DFT results

1. In4Te2SeS in R3m, Bi substituting for Te (site 1 of 2), 1 in 8: rVV10 calculated energy gap between occupied and unoccupied states 0.000 eV
2. Li2O in Pnma, Ni substituting for Li (3-fold site), 1 in 32: DFT-PBEsol calculated energy gap between occupied and unoccupied states 0.707 eV